Computed values

formula  space group  case  theory  electron affinity (EA) [eV]
potassium cadmium tin phosphide (K2Cd3SnP4)  Cm  (010) surface plane, 4.3 Å thick layer  HSE06  2.17
HgPSbSn3  P2_1/m  (010) surface plane, 4.0 Å thick layer  r2SCAN  4.32